Within r2SCAN, Sc3GaN4 (Pmn21) is found to have an average volume per atom of 11 Å^3/atom. monoclinic TiNi2Si2Bi (Pm) was studied in r2SCAN (remark: the magnetic order is undecided), where its net magnetic moment μ equals 0.0 μB/atom. Within r2SCAN, orthorhombic GeW2O6 (Pmc2_1) is found to have a theoretical density of 7.61 g/cc, a decomposition energy (negative if stable) of 146 meV/atom, a cohesive energy of 6.02 eV/atom and a density of states at the Fermi level of 0.31 per eV per atom. Zn2HfO4 (R-3m) was studied in r2SCAN, where its net magnetic moment μ equals 0.0 μB/atom. Within r2SCAN, the (221) surface of TiW2Fe (Fm-3m) is found to have a surface energy σ of 2.8 J/m². rhombohedral potassium hexachloromanganate(II) (K4MnCl6) (R-3c) was studied in r²SCAN+U+rVV10, where its ΔHf equals -2.1 eV/atom. triclinic RuCu3O4 (P-1) was studied in r²SCANh, where its computed min. direct gap equals 1.24 eV and its theoretical density equals 6.23 g/cc. Within r2SCAN, rhombohedral Ti3GaN4 (R-3m) is found to have a net magnetic moment μ of 0.0 μB/atom. Within r²SCAN+rVV10, cubic HgNaAs (F-43m) is found to have a shear modulus of 23 GPa and an elastic modulus (E) of 59 GPa. Within r2SCAN, CrHf3N5 (Cm) is found to have a net magnetic moment μ of 0.0 μB/atom. Within r²SCAN+rVV10, trigonal CrMgCuTe3 (P3m1) is found to have an average volume per atom of 24 Å^3/atom. Within r2SCAN, monoclinic Pd4Fe2SeS3 (Cm) (ISPIN = 1) is found to have a computed E_gap of 0.0 eV.